{"formula": "Bi1 Cs2 Rb1", "sg": "Fm-3m, cubic", "xc": "DFT-r2SCAN", "atomic volume [A^3/atom]": 50.8}
{"formula": "Ba1 F6 Fr2 Sr1", "sg": "Fm-3m, cubic", "case": "-1% biaxial strain in the (111) plane", "xc": "DFT-PBEsol", "atomic volume [A^3/atom]": 23.2}